Simulation summary

formula & symmetry & case & theory & remark & result \\
\hline
Ho2O2(SO4) & C2/c, no. 15 & hole-type charge carriers & r²SCAN+SOC & - & Seebeck coefficient (1e+18 cm⁻³ doping, 600 K) 831 μV K⁻¹; Seebeck coefficient (1e+19 cm⁻³ doping, 600 K) 633 μV K⁻¹; Seebeck coefficient (1e+20 cm⁻³ doping, 600 K) 434 μV K⁻¹; Seebeck coefficient (1e+21 cm⁻³ doping, 600 K) 234 μV K⁻¹ \\
Zn2NF & Pna21, no. 33 & conduction electrons & r²SCAN+SOC & - & Seebeck coefficient (1e+18 cm⁻³ doping, 600 K) -458 μV K⁻¹; Seebeck coefficient (1e+19 cm⁻³ doping, 600 K) -264 μV K⁻¹; Seebeck coefficient (1e+20 cm⁻³ doping, 600 K) -101 μV K⁻¹ \\
Sr2GeS4 & P21/m, no. 11 & conduction electrons & r²SCAN+SOC & - & Seebeck coefficient (1e+18 cm⁻³ doping, 600 K) -636 μV K⁻¹; Seebeck coefficient (1e+19 cm⁻³ doping, 600 K) -439 μV K⁻¹; Seebeck coefficient (1e+20 cm⁻³ doping, 600 K) -247 μV K⁻¹; Seebeck coefficient (1e+21 cm⁻³ doping, 600 K) -93 μV K⁻¹ \\
c-Zr3N4 & - & hole-type charge carriers & HSE06+SOC & - & Seebeck coefficient (1e+18 cm⁻³ doping, 600 K) 632 μV K⁻¹; Seebeck coefficient (1e+19 cm⁻³ doping, 600 K) 435 μV K⁻¹; Seebeck coefficient (1e+20 cm⁻³ doping, 600 K) 246 μV K⁻¹; Seebeck coefficient (1e+21 cm⁻³ doping, 600 K) 95 μV K⁻¹ \\
Ba4Nb2O9 & P-3m1, no. 164 & hole-type charge carriers & r²SCAN+SOC & - & Seebeck coefficient (1e+18 cm⁻³ doping, 600 K) 804 μV K⁻¹; Seebeck coefficient (1e+19 cm⁻³ doping, 600 K) 606 μV K⁻¹; Seebeck coefficient (1e+20 cm⁻³ doping, 600 K) 408 μV K⁻¹; Seebeck coefficient (1e+21 cm⁻³ doping, 600 K) 219 μV K⁻¹ \\
CdIn2SnAs4 & I-42m, no. 121 & conduction electrons & HSE06+SOC & - & Seebeck coefficient (1e+18 cm⁻³ doping, 600 K) -162 μV K⁻¹; Seebeck coefficient (1e+19 cm⁻³ doping, 600 K) -65 μV K⁻¹ \\
Sr6GaN5 & P63/mcm & electrons & r²SCAN+SOC & The undoped crystal's own electrons and holes change the coefficient by 10 μV/K or more up to 10¹⁸ per cm³ at 600 K and up to 10¹⁹ at 900 K, and the second set's often at heavier doping and lower temperature too. Those values hang on the gap, and on giving electrons and holes the same relaxation time. r2SCAN usually makes a gap too narrow. HSE06 gives these bands a gap of 1.17 eV & Seebeck coefficient (1e+18 cm⁻³ doping, 600 K) -416 μV K⁻¹; Seebeck coefficient (1e+19 cm⁻³ doping, 600 K) -254 μV K⁻¹; Seebeck coefficient (1e+20 cm⁻³ doping, 600 K) -100 μV K⁻¹ \\
YScTeO6 & P-31c, no. 163 & conduction electrons & HSE06+SOC & - & Seebeck coefficient (1e+18 cm⁻³ doping, 600 K) -734 μV K⁻¹; Seebeck coefficient (1e+19 cm⁻³ doping, 600 K) -536 μV K⁻¹; Seebeck coefficient (1e+20 cm⁻³ doping, 600 K) -339 μV K⁻¹; Seebeck coefficient (1e+21 cm⁻³ doping, 600 K) -153 μV K⁻¹ \\
Ba2Mg2P3 & C2/m & electrons & r²SCAN+SOC & The undoped crystal's own electrons and holes change the coefficient by 10 μV/K or more up to 10¹⁸ per cm³ at 600 K and up to 10¹⁹ at 900 K, and the second set's often at heavier doping and lower temperature too. Those values hang on the gap, and on giving electrons and holes the same relaxation time. r2SCAN usually makes a gap too narrow. HSE06 gives these bands a gap of 0.94 eV & Seebeck coefficient (1e+18 cm⁻³ doping, 600 K) -486 μV K⁻¹; Seebeck coefficient (1e+19 cm⁻³ doping, 600 K) -397 μV K⁻¹; Seebeck coefficient (1e+20 cm⁻³ doping, 600 K) -202 μV K⁻¹; Seebeck coefficient (1e+21 cm⁻³ doping, 600 K) -39 μV K⁻¹ \\
TbPdAs & Pnma, no. 62 & hole-type charge carriers & HSE06 & - & Seebeck coefficient (1e+18 cm⁻³ doping, 600 K) 0 μV K⁻¹; Seebeck coefficient (1e+19 cm⁻³ doping, 600 K) 22 μV K⁻¹; Seebeck coefficient (1e+20 cm⁻³ doping, 600 K) 67 μV K⁻¹ \\
NbIrSi & Pnma, no. 62 & conduction electrons & HSE06+SOC & - & Seebeck coefficient (1e+18 cm⁻³ doping, 600 K) -4 μV K⁻¹; Seebeck coefficient (1e+19 cm⁻³ doping, 600 K) -4 μV K⁻¹; Seebeck coefficient (1e+20 cm⁻³ doping, 600 K) -4 μV K⁻¹; Seebeck coefficient (1e+21 cm⁻³ doping, 600 K) -9 μV K⁻¹ \\
ZrBr & R-3m, no. 166 & hole-type charge carriers & r²SCAN+SOC & The undoped crystal's own electrons and holes change the coefficient by 10 μV/K or more up to 10²⁰ per cm³ at 300 K, up to 10²⁰ at 600 K and up to 10²⁰ at 900 K, and the second set's often at heavier doping and lower temperature too. Those values, of which some even have their sign reversed, hang on the gap, and on giving electrons and holes the same relaxation time. r2SCAN usually makes a gap too narrow. HSE06 gives these bands a gap of 0.14 eV & Seebeck coefficient (1e+18 cm⁻³ doping, 600 K) -11 μV K⁻¹; Seebeck coefficient (1e+19 cm⁻³ doping, 600 K) -8 μV K⁻¹; Seebeck coefficient (1e+20 cm⁻³ doping, 600 K) 16 μV K⁻¹; Seebeck coefficient (1e+21 cm⁻³ doping, 600 K) 31 μV K⁻¹ \\
ordered AlSb0.5As0.5 & I-42d, no. 122 & hole-type charge carriers & r²SCAN+SOC & - & Seebeck coefficient (1e+18 cm⁻³ doping, 600 K) 582 μV K⁻¹; Seebeck coefficient (1e+19 cm⁻³ doping, 600 K) 386 μV K⁻¹; Seebeck coefficient (1e+20 cm⁻³ doping, 600 K) 205 μV K⁻¹; Seebeck coefficient (1e+21 cm⁻³ doping, 600 K) 82 μV K⁻¹ \\
Ti2Pt2InBi & I-42d, no. 122 & hole-type charge carriers & r²SCAN+SOC & The undoped crystal's own electrons and holes change the coefficient by 10 μV/K or more up to 10¹⁸ per cm³ at 600 K and up to 10¹⁹ at 900 K, and the second set's often at heavier doping and lower temperature too. Those values hang on the gap, and on giving electrons and holes the same relaxation time & Seebeck coefficient (1e+18 cm⁻³ doping, 600 K) 644 μV K⁻¹; Seebeck coefficient (1e+19 cm⁻³ doping, 600 K) 506 μV K⁻¹; Seebeck coefficient (1e+20 cm⁻³ doping, 600 K) 310 μV K⁻¹; Seebeck coefficient (1e+21 cm⁻³ doping, 600 K) 128 μV K⁻¹ \\
SmCuO2 & R-3m & electrons & HSE06 & - & Seebeck coefficient (1e+18 cm⁻³ doping, 600 K) -635 μV K⁻¹; Seebeck coefficient (1e+19 cm⁻³ doping, 600 K) -437 μV K⁻¹; Seebeck coefficient (1e+20 cm⁻³ doping, 600 K) -244 μV K⁻¹; Seebeck coefficient (1e+21 cm⁻³ doping, 600 K) -88 μV K⁻¹ \\
Ca5Ga2As6 & Pbam, no. 55 & hole-type charge carriers & HSE06+SOC & - & Seebeck coefficient (1e+18 cm⁻³ doping, 600 K) 586 μV K⁻¹; Seebeck coefficient (1e+19 cm⁻³ doping, 600 K) 408 μV K⁻¹; Seebeck coefficient (1e+20 cm⁻³ doping, 600 K) 211 μV K⁻¹; Seebeck coefficient (1e+21 cm⁻³ doping, 600 K) 24 μV K⁻¹ \\
chalcopyrite CuBS2 & - & hole-type charge carriers & HSE06+SOC & - & Seebeck coefficient (1e+18 cm⁻³ doping, 600 K) 666 μV K⁻¹; Seebeck coefficient (1e+19 cm⁻³ doping, 600 K) 470 μV K⁻¹; Seebeck coefficient (1e+20 cm⁻³ doping, 600 K) 290 μV K⁻¹; Seebeck coefficient (1e+21 cm⁻³ doping, 600 K) 156 μV K⁻¹ \\
In2SnS & I-42d, no. 122 & hole-type charge carriers & HSE06+SOC & - & Seebeck coefficient (1e+18 cm⁻³ doping, 600 K) -138 μV K⁻¹; Seebeck coefficient (1e+19 cm⁻³ doping, 600 K) 307 μV K⁻¹; Seebeck coefficient (1e+20 cm⁻³ doping, 600 K) 289 μV K⁻¹; Seebeck coefficient (1e+21 cm⁻³ doping, 600 K) 131 μV K⁻¹ \\
LuY7O12 & I212121, no. 24 & conduction electrons & r²SCAN+SOC & - & Seebeck coefficient (1e+18 cm⁻³ doping, 600 K) -506 μV K⁻¹; Seebeck coefficient (1e+19 cm⁻³ doping, 600 K) -310 μV K⁻¹; Seebeck coefficient (1e+20 cm⁻³ doping, 600 K) -135 μV K⁻¹; Seebeck coefficient (1e+21 cm⁻³ doping, 600 K) -28 μV K⁻¹ \\
AuInSnS3 & Cmcm, no. 63 & hole-type charge carriers & HSE06+SOC & - & Seebeck coefficient (1e+18 cm⁻³ doping, 600 K) 554 μV K⁻¹; Seebeck coefficient (1e+19 cm⁻³ doping, 600 K) 357 μV K⁻¹; Seebeck coefficient (1e+20 cm⁻³ doping, 600 K) 170 μV K⁻¹; Seebeck coefficient (1e+21 cm⁻³ doping, 600 K) 55 μV K⁻¹ \\
HgAsP & R3m, no. 160 & conduction electrons & r²SCAN+SOC & The undoped crystal's own electrons and holes change the coefficient by 10 μV/K or more up to 10¹⁸ per cm³ at 600 K and up to 10¹⁹ at 900 K, and the second set's often at heavier doping and lower temperature too. Those values hang on the gap, and on giving electrons and holes the same relaxation time. r2SCAN usually makes a gap too narrow. HSE06 gives these bands a gap of 0.70 eV & Seebeck coefficient (1e+18 cm⁻³ doping, 600 K) -435 μV K⁻¹; Seebeck coefficient (1e+19 cm⁻³ doping, 600 K) -380 μV K⁻¹; Seebeck coefficient (1e+20 cm⁻³ doping, 600 K) -201 μV K⁻¹; Seebeck coefficient (1e+21 cm⁻³ doping, 600 K) -72 μV K⁻¹ \\
Sn3S4 & R-3m, no. 166 & conduction electrons & r²SCAN+SOC & The undoped crystal's own electrons and holes change the coefficient by 10 μV/K or more up to 10²¹ per cm³ at 300 K, up to 10²¹ at 600 K and up to 10²¹ at 900 K, and the second set's often at heavier doping and lower temperature too. Those values, of which some even have their sign reversed, hang on the overlap, and on giving electrons and holes the same relaxation time. r2SCAN can close a real gap. HSE06 gives these bands no gap & Seebeck coefficient (1e+18 cm⁻³ doping, 600 K) 10 μV K⁻¹; Seebeck coefficient (1e+19 cm⁻³ doping, 600 K) 10 μV K⁻¹; Seebeck coefficient (1e+20 cm⁻³ doping, 600 K) 9 μV K⁻¹; Seebeck coefficient (1e+21 cm⁻³ doping, 600 K) -6 μV K⁻¹ \\
Sr2La2O5 & Cmce, no. 64 & conduction electrons & r²SCAN+SOC & - & Seebeck coefficient (1e+18 cm⁻³ doping, 600 K) -645 μV K⁻¹; Seebeck coefficient (1e+19 cm⁻³ doping, 600 K) -447 μV K⁻¹; Seebeck coefficient (1e+20 cm⁻³ doping, 600 K) -253 μV K⁻¹; Seebeck coefficient (1e+21 cm⁻³ doping, 600 K) -81 μV K⁻¹ \\
Ca3Ga2As4 & Pnnm, no. 58 & hole-type charge carriers & r²SCAN+SOC & The undoped crystal's own electrons and holes change the coefficient by 10 μV/K or more up to 10¹⁸ per cm³ at 600 K and up to 10¹⁹ at 900 K, and the second set's often at heavier doping and lower temperature too. Those values, of which some even have their sign reversed, hang on the gap, and on giving electrons and holes the same relaxation time. r2SCAN usually makes a gap too narrow. HSE06 gives these bands a gap of 0.77 eV & Seebeck coefficient (1e+18 cm⁻³ doping, 600 K) 463 μV K⁻¹; Seebeck coefficient (1e+19 cm⁻³ doping, 600 K) 297 μV K⁻¹; Seebeck coefficient (1e+20 cm⁻³ doping, 600 K) 148 μV K⁻¹; Seebeck coefficient (1e+21 cm⁻³ doping, 600 K) 64 μV K⁻¹ \\
beta-quartz-type BeF2 & - & conduction electrons & HSE06+SOC & - & Seebeck coefficient (1e+18 cm⁻³ doping, 600 K) -531 μV K⁻¹; Seebeck coefficient (1e+19 cm⁻³ doping, 600 K) -335 μV K⁻¹; Seebeck coefficient (1e+20 cm⁻³ doping, 600 K) -152 μV K⁻¹ \\
La2SnO5 & Pnma, no. 62 & conduction electrons & r²SCAN+SOC & - & Seebeck coefficient (1e+18 cm⁻³ doping, 600 K) -492 μV K⁻¹; Seebeck coefficient (1e+19 cm⁻³ doping, 600 K) -296 μV K⁻¹; Seebeck coefficient (1e+20 cm⁻³ doping, 600 K) -122 μV K⁻¹ \\
hexagonal InN & - & conduction electrons & r²SCAN+SOC & The undoped crystal's own electrons and holes change the coefficient by 10 μV/K or more up to 10¹⁸ per cm³ at 600 K and up to 10¹⁹ at 900 K, and the second set's often at heavier doping and lower temperature too. Those values hang on the gap, and on giving electrons and holes the same relaxation time. r2SCAN usually makes a gap too narrow. HSE06 gives these bands a gap of 0.68 eV & Seebeck coefficient (1e+18 cm⁻³ doping, 600 K) -92 μV K⁻¹; Seebeck coefficient (1e+19 cm⁻³ doping, 600 K) -79 μV K⁻¹ \\
Sr3Y2O6 & I4/mmm, no. 139 & hole-type charge carriers & r²SCAN+SOC & - & Seebeck coefficient (1e+18 cm⁻³ doping, 600 K) 664 μV K⁻¹; Seebeck coefficient (1e+19 cm⁻³ doping, 600 K) 467 μV K⁻¹; Seebeck coefficient (1e+20 cm⁻³ doping, 600 K) 273 μV K⁻¹; Seebeck coefficient (1e+21 cm⁻³ doping, 600 K) 133 μV K⁻¹ \\
ZnBeO2 & I-42d, no. 122 & hole-type charge carriers & HSE06+SOC & - & Seebeck coefficient (1e+18 cm⁻³ doping, 600 K) 790 μV K⁻¹; Seebeck coefficient (1e+19 cm⁻³ doping, 600 K) 592 μV K⁻¹; Seebeck coefficient (1e+20 cm⁻³ doping, 600 K) 397 μV K⁻¹; Seebeck coefficient (1e+21 cm⁻³ doping, 600 K) 219 μV K⁻¹ \\
NH4AgMoS4 & I-4, no. 82 & conduction electrons & HSE06+SOC & - & Seebeck coefficient (1e+18 cm⁻³ doping, 600 K) -701 μV K⁻¹; Seebeck coefficient (1e+19 cm⁻³ doping, 600 K) -503 μV K⁻¹; Seebeck coefficient (1e+20 cm⁻³ doping, 600 K) -310 μV K⁻¹; Seebeck coefficient (1e+21 cm⁻³ doping, 600 K) -148 μV K⁻¹ \\
Cu2HgIn2S5 & Cm, no. 8 & conduction electrons & r²SCAN+SOC & The undoped crystal's own electrons and holes change the coefficient by 10 μV/K or more up to 10¹⁸ per cm³ at 300 K, up to 10¹⁹ at 600 K and up to 10¹⁹ at 900 K, and the second set's often at heavier doping and lower temperature too. Those values hang on the gap, and on giving electrons and holes the same relaxation time. r2SCAN usually makes a gap too narrow. HSE06 gives these bands a gap of 0.75 eV & Seebeck coefficient (1e+18 cm⁻³ doping, 600 K) -58 μV K⁻¹; Seebeck coefficient (1e+19 cm⁻³ doping, 600 K) -80 μV K⁻¹; Seebeck coefficient (1e+20 cm⁻³ doping, 600 K) -51 μV K⁻¹ \\
ordered Ba1.5Sr0.5Ge & Ibam, no. 72 & hole-type charge carriers & r²SCAN+SOC & The undoped crystal's own electrons and holes change the coefficient by 10 μV/K or more up to 10¹⁹ per cm³ at 300 K, up to 10¹⁹ at 600 K and up to 10²⁰ at 900 K, and the second set's often at heavier doping and lower temperature too. Those values, of which some even have their sign reversed, hang on the gap, and on giving electrons and holes the same relaxation time. r2SCAN usually makes a gap too narrow. HSE06 gives these bands a gap of 0.24 eV & Seebeck coefficient (1e+18 cm⁻³ doping, 600 K) -33 μV K⁻¹; Seebeck coefficient (1e+19 cm⁻³ doping, 600 K) 102 μV K⁻¹; Seebeck coefficient (1e+20 cm⁻³ doping, 600 K) 175 μV K⁻¹; Seebeck coefficient (1e+21 cm⁻³ doping, 600 K) 48 μV K⁻¹ \\